First-principles data

hybrid DFT (HSE06) run on ZnC4H4Se2S2 (space group C2) (remark: doubtful: it includes the strain energy of another functional's geometry) finished: excess enthalpy over a mechanical mixture of C2 ZnC4H4S4 and C2 ZnC4H4Se4 = 2.562 meV/atom